First-principles data

crystal	space group	theory	net magnetic moment μ [Bohr magnetons per atom]
beta-Fe2O(PO4)	I4_1/amd, No. 141	r2SCAN	0.00
monoclinic LuMnFeO4	P2_1/m, No. 11	r2SCAN	0.00
triclinic AuScF6	P-1, No. 2	r2SCAN+rVV10	0.00
orthorhombic ArKTeF7	Cmcm, No. 63	r2SCAN	0.00